{"compound": "low quartz (silica)", "system": "complex of Si-site Mg and O-site N, lowest-energy configuration for each charge state", "method": "HSE06", "remark": "the supercell may bias an open shell's anisotropy; depends on the cell's size; its two charges lie on unlike sites or axes; it may have changed its form; not checked against measurements", "ε(+1/0) − E_VBM at +2% biaxial (001) strain [eV]": 2.667}